Compound & Space group & Case & Theory & Result \\
\hline
BeGeN$_2$ & Pna2$_1$, no. 33 & - & r²SCAN & volume 9.2 Å^3/atom \\
NiLaAsO$_6$ & P6$_3$22, no. 182 & - & r2SCAN, from the elastic constants & polycrystalline longitudinal sound velocity 6.64 km s⁻¹; polycrystalline shear wave velocity v$_s$ 3.32 km s⁻¹; θ$_D$ from the elastic constants C$_{ij}$ 482 K \\
TlLiS & P4/nmm, no. 129 & - & GGA-PBEsol & volume 21.1 Å^3/atom \\
LuCaB$_3$O$_7$ & Cmm2, no. 35 & - & r²SCAN & static dielectric constant 9.2 \\
TaLaCa$_2$O$_6$ & P2$_1$, no. 4 & temperature: 300 & r²SCAN & lattice thermal conductivity along the most conductive direction at room temperature (BTE, r2SCAN) 2.05 W m-1 K-1; r2SCAN-BTE orientationally averaged lattice thermal conductivity at room temperature in the isotopically pure limit 2.01 W m-1 K-1; r2SCAN BTE 4ph share of heat-carrying phonon scattering at room temperature 19.0 %; r2SCAN BTE mean free path Λ$_{50}$ at 50% thermal conductivity accumulation at room temperature 27.3 nm; BTE-calculated LTC along the a axis at room temperature using r2SCAN 2.04 W m-1 K-1; lattice thermal conductivity along the b axis at room temperature (BTE, r2SCAN) 1.99 W m-1 K-1 \\
ScMnAsO$_6$ & P312, no. 149 & - & r2SCAN+U & modulus of rigidity (G) 107 GPa; Young's modulus (Y) 271 GPa \\
Hf$_4$In$_2$Na$_3$N$_8$F & R$\bar{3}$m, no. 166 & - & HSE & formation enthalpy -1.23 eV/atom \\
Pb(CN)I & P3m1 & - & HSE & theoretical electronic band gap 3.43 eV \\
WCoSn & F-43m & - & G0W0 from r2SCAN & G0W0 electron lifetime at 2 eV 2.9 fs; single-shot GW inelastic MFP of excited electrons at 2 eV 2.1 nm; single-shot GW inelastic MFP of excited electrons at 5 eV 1.4 nm; quasihole lifetime at 2 eV from one-shot GW 7.3 fs; hole λ$_{inel}$ (2 eV, G₀W₀) 1.6 nm \\
GaPt$_3$Er$_4$ & Pmm2, no. 25 & (111)-oriented surface & r²SCAN & specific surface energy 1.18 J/m2 \\
Y2Zr3Ru2 & C2/c & (510) surface & r²SCAN & specific surface energy 1.45 J/m2 \\
Zn$_2$CuCa & Cmcm, no. 63 & - & r²SCAN & ρ$_{calc}$ 5.30 g/cm3; energy relative to competing phases 22 meV/atom; energy of cohesion 2.47 eV/atom; DOS at E$_F$ 0.40 per eV per atom \\